copper tantalum telluride (Cu3TaTe4) in No. 215, vacant tellurium site (Va_{Te}) by r²SCAN+rVV10 with HSE06 band edges -> emission width at 300 K (electron capture at charge +1) 0.36 eV